Simulation summary

We ran HSE06 hybrid DFT on K4Br3Cl (space group Imm2) (remark: doubtful: it includes the strain energy of another functional's geometry) and found that its ΔE<sub>mix</sub> vs. P63/mmc KCl and P63/mmc KBr is 3.670 meV per atom.
When BrClK<sub>2</sub> (space group P-6m2, no. 187) is calculated with RPA@r2SCAN, the ΔE<sub>mix</sub> vs. P63/mmc KCl and P63/mmc KBr is 10.53 meV per atom.